First-principles data

[HSE06] wurtzite-stannite Cu₂HgSiS₄, Bi replacing Hg (Bi_Hg), 1 out of 4 (remark: doubtful: a missing or small moment may come from starting with too little spin, or none): computed largest Eg near the Fermi energy = 1.560 eV, computed HOMO-LUMO gap = 0.000 eV
[PBEsol+DMFT] Ag1 O6 Pd1 Pt2 (Cmmm): largest persistent d-electron local moment in the paramagnet = 0.029 Bohr magnetons, largest instantaneous d-shell magnetic moment = 0.844 Bohr magnetons, mass enhancement m*/m = 1.000